Computed values

Ca migration in bulk Rh | DFT (PBEsol) (remark: the same calculation in r2SCAN missed its lab check) | migration barrier of the pair of substitutional Ca and a vacancy on Rh sites 1.95 eV